Calculated properties

SnF4 (001) surface, reaction Sn* + 4 F* + H(Me2amd)(g) → Sn vacancy + SnF3(Me2amd)(g) + HF(g) (Me2amd = N,N'-dimethylacetamidinate) at a top Sn atom (originally bonded to 6 F), 1.65 nm² surface cell
functional: RPBE//r2SCAN+rVV10
remark: r2SCAN+rVV10 missed its lab check on which materials etch
overall reaction energy, normalized per atom removed: 1.06 eV

cubic Al3Sc (scandium trialuminide) (Pm-3m), Ni substituting for Sc at the (111) coherent twin boundary, mirror twin
functional: PBEsol on rescaled r2SCAN geometries (VASP)
remark: not checked against measurements; the reference site may not be converged; a lower structure may be missing
E_seg at the site nearest the fault plane, negative for binding: -0.120 eV
E_seg at the most stable site near the fault, negative for binding: -0.222 eV

In at the Σ7 symmetric tilt grain boundary with [0001] tilt axis and (21-30) boundary plane in hcp Ru, replacing ruthenium 0.8 Å from the grain-boundary plane, one solute atom for every 0.61 nm²
functional: DFT (r2SCAN)
remark: this method missed its lab check
segregation energy relative to a substitutional site in bulk Ru (negative = favorable segregation): -0.73 eV

α-aluminium oxide (R-3c), O monovacancy paired with Al-site Ga, charge state 0
functional: DFT (r2SCAN)
q_Bader(O) averaged over 2 atoms 3.1 Å from the defect center: -1.70 e
Bader charge on a single O atom at 3.2 Å from the defect centre: -1.65 e
Bader charge on a single Al atom at 3.3 Å from the defect centre: 2.53 e
Bader charge on a single O atom at 3.4 Å from the defect centre: -1.68 e
Bader charge on a single Al atom at 4.6 Å from the defect centre: 2.52 e

bare Mo(110), ordered monolayer of the carboxylic acid C11H5F17O2 (R-COOH → RCOO* + ½ H2, R = 1H,1H,2H,2H-perfluorodecyl), 3.58 molecules per nm², 1 per cell
functional: optB88-vdW on rev-vdW-DF2 geometries
remark: not checked against measurements; a carboxylate has bent over, and binds through its carbon too
reaction energy per molecule relative to the uncoated surface and gas-phase molecules (negative = favorable): -3.41 eV

water-induced Si–N bond scission in aqueous Si(NH2)3-NHSi(CH3)3 (a molecular model of SiCN), 3 additional explicit water molecules, pure water, associative mechanism
functional: r2SCAN-D4/SMD//B3LYP-D4
remark: this method missed its lab check
free energy of adduct intermediate IM3 with respect to the isolated reactants at 25 °C: -3.4 kJ mol⁻¹
ΔG(isolated reactants → Si–N cleavage TS4) at 25 °C: 4.4 kJ mol⁻¹
Gibbs free energy of the product complex relative to the separated reactants at 25 °C: -54.2 kJ mol⁻¹

first intermediate in the aqueous cleavage of the Si-O bond of Si(OH)3-OGa(OH)2(H2O) (a cluster model of a silicate of Ga) by HF, 3 further explicit waters, etchant at 1 mol/L, associative path; at this point: adduct
functional: B3LYP-D4/C-PCM
Si-O bond distance (bond to the leaving group): 1.633 Å
new Si–F bond length: 1.884 Å
angle θ between the newly formed bond and the bond to the leaving group (LG): 90 °

amorphous indium-gallium oxide (3:1 In:Ga), In atom (bonded to 6 O at 2.11 to 2.61 Å), quenched structure 4, no defects
functional: DFT (r2SCAN)
remark: such values missed their lab check, which had only other elements; a learned potential made the glass
QCC C_Q for In-115: 264 MHz
EFG tensor asymmetry: 0.11

isolated neutral Ga–Sr atom pair, positive sign corresponds to δ+ on Sr, lowest electronic state obtained
functional: scalar-relativistic r2SCAN
dipole moment with the atoms 2 Å apart: 1.72 D
dipole moment with the atoms 2.2 Å apart: 2.75 D
dipole moment with the atoms 2.4 Å apart: 3.82 D
dipole moment with the atoms 2.6 Å apart: 4.66 D

amorphous SiO2 with a methylated surface, used as a model of SiOCH, having 2.8 Si-CH3 and 1.4 OH per square nanometer, bis(ethylcyclopentadienyl)ruthenium adsorbed on a full inhibitor layer of (dimethylamino)trimethylsilane (bound by SiMe3(NMe2) + H* → SiC3H9* + C2H7N; 0.7 per nm²), 1.45 nm² supercell
functional: r2SCAN+rVV10
remark: one patch of a glass that a learned potential made; the slab may have a lower form
shortest C–H distance between the molecule and the surface (C in the molecule, H in the surface): 2.61 Å
precursor Ru height above the top non-hydrogen atom of the undisturbed layer: 0.3 Å
net molecular charge in the adsorbed state (Bader partitioning): 0.01 e

bare W(110) slab, reaction [C2H3O2]* + Mo(C6H6)2 → [C2H3O2]Mo(C6H6)* + C6H6 at a full inhibitor layer of acetic acid (bound by AcOH → C2H3O2* + ½ H2; 7.4 per nm²), less one molecule per cell,, 1.48 nm² supercell
functional: rev-vdW-DF2//r2SCAN+rVV10
remark: not checked against measurements; a lower path may exist; from a constrained structure, not a true saddle; the top may be a constrained point on the way into the layer; the true top may be higher
activation barrier from the adsorbed state: 3.29 eV

orthorhombic TiSi2 (titanium disilicide) (Fddd), Cl interstitial migration, in its equilibrium configuration Cl kicks out a host Si and occupies its site, along the fastest diffusion direction [001] (a shortest, c longest), Cl2 pressure of 1 bar, assuming a dilute solution and no compound formation
functional: r2SCAN+rVV10 + harmonic transition-state theory on rescaled r2SCAN geometries and vibrations
remark: not checked against measurements
log10 permeability in atoms/(m·s) at 100 °C: -44.4
log10 permeability in atoms/(m·s) at 400 °C: -17.0
log10 permeability in atoms/(m·s) at 800 °C: -4.2

Gd,Ce-codoped polar orthorhombic (Pca2_1) Hf0.5Zr0.5O2 with Gd on 12.5% and Ce on 6.25% of the cation sites and compensating vacancies on 3.12% of the O sites, mechanically free, single Hf13Zr13Gd4Ce2O62 SQS, monodomain, long axis as 1, polarization as 3, sign of P taken from the fluorite reference
functional: DFT (r2SCAN)
remark: not checked against measurements; the polar phase is strongly distorted; a more distorted form of the stress-free polar phase is lower
piezoelectric coefficient d31: 6.7 pm/V
piezoelectric coefficient d32: -1.9 pm/V
piezoelectric coefficient d15: 1.6 pm/V
piezoelectric coefficient d24: 16.6 pm/V

gas-phase dissociative electron attachment e⁻ + TiMe3 → TiMe2 + CH3⁻
functional: PBE0-D3(BJ)//ωB97X-D3(BJ)
remark: not checked against measurements
0 K thermochemical threshold energy: 2.74 eV

gaseous TiF3(NMe2), name: (dimethylamido)trifluorotitanium
functional: ωB97M-V without VV10//ωB97X-D3(BJ)
net dipole moment: 3.53 D

a-In–Ga–Zn–O with cation ratio In:Ga:Zn = 5:1:6, In atom (bonded to 6 O; to 5 O without the defect; 3.33 Å from the defect) at interstitial H (charge -1; as H on metal; nearest metals Zn at 1.7 Å, Zn at 1.7 Å, Zn at 1.8 Å, In at 2.9 Å and Zn at 3.3 Å)
functional: HSE06 on r2SCAN geometries
remark: such values missed their lab check, which had only other elements; a learned potential made the glass; usually not the lowest form at this charge; includes a lasting rearrangement of the glass
QCC C_Q for In-115: -373 MHz

a-In-Ga-Zn-O (In:Ga:Zn = 4:2:3) containing an H_i defect, defect charge +1, hydroxyl bridging Zn and In via its O, with bonds of 1.97 and 2.11 Å respectively, H to next O 2.31 Å
functional: DFT (r2SCAN)
remark: a learned potential made the glass; this method's wavenumbers just missed their lab check
O-H stretching frequency in the harmonic approximation: 3732 1/cm
O–H bond length: 0.967 Å
net charge on H by Bader partitioning: 0.59 e

H-covered Si(001)-2×1, with its top two layers of Ge, reaction H* + H* → H2(g) (recombinative desorption) with one atom from each of two neighbouring top atoms that aren't dimerised (GeH-H and GeH-H), 2.36 nm² cell
functional: r2SCAN+rVV10
remark: not checked against measurements
overall reaction energy, products separated: -0.05 eV
E_rxn, adsorbed final state, no desorption: -0.09 eV
desorption energy E_des (gaseous product): 0.03 eV

tetragonal MoSi2 (moly disilicide) (I4/mmm), C11b-type, under equal biaxial tensile strains in (100), zero stress normal to the plane
functional: DFT (r2SCAN)
E_strain at 0.8% biaxial strain: 2.7 meV atom⁻¹
E_strain at 2% biaxial strain: 16.5 meV atom⁻¹
E_strain at 4% biaxial strain: 62.7 meV atom⁻¹
E_strain at 6% biaxial strain: 133.4 meV atom⁻¹
E_strain at 8% biaxial strain: 223.3 meV atom⁻¹

wurtzite-structure ZnO with 66.7% of its cation sites occupied by Mg, (0001)-oriented film at +1% biaxial strain, single Mg32Zn16O48 special quasirandom structure
functional: r2SCAN+rVV10
remark: this method missed its lab check
in-plane optical dielectric constant (perpendicular to c): 3.19
εzz^∞ (z ∥ c): 3.26

O-covered Ir(111) (0.25 ML, fcc sites, 2×2), W atom (bonded to 6 F, and to O of the surface) of intact adsorbed WF6, coverage 0.98 × 10¹⁴ cm⁻²
functional: r2SCAN ΔSCF on r2SCAN+rVV10 geometries
remark: its lab check passed, but had no case like this; partly dissociated, with a bond stretched by over 18%; its calibration, in a metal, may not carry over; a bond of the surface opens; less sure for a transition metal in a compound
tungsten 4f7/2 electron binding energy below the Fermi level after calibration against a single experimental peak: 34.84 eV

Al(111) (fcc)/NiSi(010) (MnP-type) contact, written bottom/top, 4:1 surface unit cells matched, mismatch strain up to 2.2%, each crystal twisted by 14° from the previous one (close-packed rows)
functional: DFT (r2SCAN)
remark: an idealized interface
interlayer spacing between the lower Al and the upper NiSi: 2.00 Å
shortest cross-interface Al-Si distance, bottom Al to top NiSi: 2.52 Å
shortest cross-interface Al-Ni distance, bottom Al to top NiSi: 2.49 Å

amorphous InGaZnO4 of low density (4.75 g/cm³), O atom (bonded to 1 In and 3 Zn at 1.90 to 2.13 Å), defect-free, quenched sample 2
functional: DFT (r2SCAN)
remark: such values missed their lab check; a learned potential made the glass
NQCC C_Q for ¹⁷O: 2.94 MHz
EFG tensor asymmetry: 0.36

gaseous InMe2(OH)⁻, doublet, anion of: hydroxodimethylindium
functional: ωB97X-D3(BJ)
maximum Hirshfeld spin population on a single CH3 ligand: 0.12
Hirshfeld spin on the coordinated OH group: 0.06